Computed values

TaVNi6 [Cmmm] was studied in DFT (LDA), where its volume equals 10.9 Å³ per atom.